Calculated properties

Q: What does r2SCAN give for Ca₂Ni₃O₈ (#12) (remark: without LO-TO splitting)?
A: The highest phonon wavenumber at q = 0 (without LO–TO splitting) is 681 cm⁻¹.